Within r2SCAN on HSE06 geometries, a vacancy–carbon defect pair (V_B–C_B) in zincblende BN (charge +1, spin 3/2, about Cs symmetry, nucleus: B with 4 N at 1.52 to 1.59 Å, 4.08 Å from the atom with the most spin, mean of 2 alike) (remark: the sign means little, as η is near 1) is found to have a boron-11 quadrupole coupling constant (QCC) of -0.56 MHz.